Computed values

Q: What does PBEsol give for Cu_6 on the (101) surface of α-cristobalite SiO2 bearing 4.9 F atoms per nm² (most stable structure located, not reacted with the substrate) (remark: the same calculation in r2SCAN+rVV10 missed its lab check; the program warned about an electronic state)?
A: The energy to detach one atom as an isolated adatom is 3.06 eV.

Q: What does PBEsol give for Ru_3/CH3–Si(111) (one CH3 on each top-layer Si atom) (most stable structure located, not reacted with the substrate) (remark: the same calculation in r2SCAN+rVV10 missed its lab check; may include a change of the surface itself; an atom lies within the surface; includes the cost of raising sunken adatoms to the surface; a much lower form may have been missed; rests on an intact structure that is metastable against reacting with the surface)?
A: The energy to detach one atom as an isolated adatom is -1.28 eV.

Task: estimate the r2SCAN+rVV10 result for a 6-atom Cu cluster on bare α-MoO3(010) (lowest form found, unreacted with the surface) (remark: this method missed its lab check; may include a change of the surface itself; an atom lies within the surface; the program warned about an electronic state).
Answer: energy to detach one atom as an isolated adatom 0.60 eV

Q: What does rev-vdW-DF2 give for a 6-atom Ru cluster on β-Si3N4(10-10) with 4.5 NH2 and 4.5 NH per nm² (lowest form found, unreacted with the surface) (remark: the same calculation in r2SCAN+rVV10 missed its lab check; may include a change of the surface itself; an atom lies within the surface; rests on an intact structure that is metastable against reacting with the surface)?
A: The energy to detach one atom as an isolated adatom is 3.31 eV.

Task: estimate the PBEsol result for a 5-atom Ag cluster on bare TiN(111), ending in Ti (lowest form found, unreacted with the surface) (remark: the same calculation in r2SCAN+rVV10 missed its lab check; a larger cell may hold a lower, longer shape; the program warned about an electronic state; the slab's magnetism may be an artefact).
Answer: energy to detach one atom as an isolated adatom 0.24 eV

Q: What does r2SCAN+rVV10 give for cluster of 5 Rh atoms on Ru(0001) (most stable structure located, not reacted with the substrate) (remark: this method missed its lab check; a larger cell may hold a lower, longer shape; the program warned about an electronic state)?
A: The energy to detach one atom as an isolated adatom is 0.79 eV.

Task: estimate the r2SCAN+rVV10 result for Rh_3 on clean ZrN(100) (most stable structure located, not reacted with the substrate) (remark: this method missed its lab check; the program warned about an electronic state).
Answer: energy to detach one atom as an isolated adatom 0.47 eV

Task: estimate the r2SCAN+rVV10 result for molybdenum cluster (n = 5) on a monolayer WSe2 support (most stable structure located, not reacted with the substrate) (remark: this method missed its lab check; rests on an intact structure that is metastable against reacting with the surface).
Answer: energy to detach one atom as an isolated adatom 3.45 eV and energy to split into adsorbed clusters of 3 and 2 atoms 4.26 eV

Q: What does RPBE give for Ni_4/β-Mo2N(001) (bare surface) (most stable structure located, not reacted with the substrate) (remark: the same calculation in r2SCAN+rVV10 missed its lab check; rests on an intact structure that is metastable against reacting with the surface)?
A: The energy to detach one atom as an isolated adatom is 0.28 eV.

Q: What does PBEsol give for homoepitaxial Ti cluster of 3 atoms on Ti(0001) (most stable structure located, not reacted with the substrate) (remark: the same calculation in r2SCAN+rVV10 missed its lab check; includes a change of the slab's own moment; the program warned about an electronic state; the slab's magnetism may be an artefact)?
A: The energy to detach one atom as an isolated adatom is 0.93 eV.